First-principles data

| Crystal | Case | Method | Remark | C_Q(¹⁷O) [MHz] | Quadrupolar asymmetry parameter η_Q |
|---|---|---|---|---|---|
| amorphous form of InGaZnO4 | O atom (bonded to 2 In, 1 Ga and 1 Zn; 3.83 Å from the defect) at interstitial H (charge -1; as a hydroxyl; nearest metals Zn at 2.3 Å, Ga at 2.3 Å, Ga at 2.5 Å, Ga at 2.6 Å and Zn at 2.9 Å) | r2SCAN | such values missed their lab check; a learned potential made the glass; it may ionize in a larger cell; metals trap two of the electrons, and in HSE06 such forms are almost never as stable as charge +1; the sign means little, as η is near 1 | 1.99 | 0.93 |